Bi2RbNaTe4 (#5) was studied in r2SCAN, where its mean distance d_avg of the 5 nearest atoms from the Te site equals 3.322 angstrom.
Within optB88-vdW, SnInAuPd2 (#156) is found to have an E_form of -0.36 eV/atom.
Within MS-B86bl, In4Te3N (#221) is found to have a mean atomic volume of 26.6 Å3/atom.
ZrGeO4 (#88) (+1.6% biaxial strain in the (100) plane) was studied in HSE06, where its lowest zone-center optical phonon frequency (negative if imaginary) equals 166.6 cm-1.
SeOF2 (#29) was studied in G0W0+BSE, where its binding energy E_b of the lowest-energy direct exciton equals 1.708 eV, its lowest bright exciton energy equals 5.341 eV and its index of refraction n at a wavelength of 589 nm accounting for electron-hole attraction equals 1.690.
SnAl3Ta2 (#69) was studied in OFR2, where its E_form equals 0.02 eV/atom.
Within r2SCAN, Sc4AsP2Te (#65) (remark: without LO-TO splitting) is found to have a highest Γ-point phonon frequency of 300 cm-1.
ZnKSH (#166) was studied in MS0, where its electron effective mass m* equals 0.27 m₀.
Sn4Se7S (#160) was studied in rev-vdW-DF2, where its energy of mixing ΔE_mix (reference states: SnS2 and SnSe2, both in space group Fd-3m) equals 2.408 meV/atom.
Within PBEsol, AlBNP (#25) (+2.4% uniaxial strain along [001], other dimensions held) is found to have a density of states N(E) averaged over approximately E_F ± 0.2 eV of 0.190 states/eV per atom, a Fermi velocity averaged over the Fermi surface of 7.879 10⁵ m/s, a free-carrier plasma energy averaged over all directions of 5.548 eV and a (ρλ)_avg over directions of 14.29 10⁻¹⁶ Ω m².
CdCu2GeSeSTe2 (#8) was studied in BLYP, where its density of states N(E) averaged over approximately E_F ± 0.2 eV equals 0.055 states/eV per atom.
Within r²SCAN+rVV10, TiZrSe3Te (#156) is found to have a density of states N(E) averaged over approximately E_F ± 0.2 eV of 0.216 states/eV per atom.
Within rSCAN, CdRu2Hf (#123) is found to have a magnetic moment of 0.19 μB per atom.
Within HSE06, InYN2 (#141) is found to have a calculated band gap E_g of 2.15 eV.
AlAu2Hf (#225) was studied in N12, where its E_form equals -0.44 eV/atom.
GaSc6YN8 (#65) was studied in LDA (remark: doubtful: the gap is so narrow that the bands may be crossed or inverted), where its calculated lowest direct bandgap equals 0.139 eV.